First-principles data

- orthorhombic Ti2GeSi3 (No. 51): r²SCAN, at 300 K with vibrations volume at 300 K with vibrations by r2SCAN 14.83 Å³ per atom
- rhombohedral NaBiO3 (No. 161): HSE06 theoretical band gap 1.41 eV; vs observed: NaBiO3 (R-3): band gap 2.53 eV
- monoclinic WMo35N19 (No. 8), neutral v_N defect, nitrogen-rich environment: r2SCAN defect formation energy 0.33 eV
- tetragonal CuGaSiTe4 (No. 82): r²SCAN+rVV10 shear modulus 23 GPa, Young's modulus 58 GPa
- AgAu2Sc2InO6 (C2/m): HSE06 theoretical least direct gap 2.47 eV
- tetragonal Cu3AsTe4 (No. 121): r²SCAN+rVV10 shear modulus 22 GPa, Young's modulus 59 GPa
- GeW8Se7S8 (P3m1): r²SCAN+D4 volume 19.5 Å³/atom
- Rb2Si4O9 (P63/m): r2SCAN binding energy of a hydrogen-like donor 193.48 meV, orbital radius of a hydrogen-like donor 5.9 Å, static permittivity that screens a point charge 6.6
- trigonal Ta2C(10-12) surface (No. 164): r2SCAN surface energy 3.07 J/m2
- ErNi2Al (P63/mmc), (0001) surface: RPA, on RPBE's structures adsorption energy of CO in the RPA -1.91 eV
- paratellurite (TeO2): HSE06 complexity factor of the electrons in HSE06 3.5, electron mass in HSE06, in the lightest direction 1.45 mₑ, electron mass in HSE06, in the heaviest direction 1.74 mₑ, least vertical distance from the electrons' band to the next, near its edge, in HSE06 0.42 eV, assured complexity factor of the electrons in HSE06 3.5, assured density-of-states mass of the electrons in HSE06 3.51 mₑ
- trigonal TlIn4Al6IrO18 (No. 149): r²SCANh energy of formation -2.37 eV/atom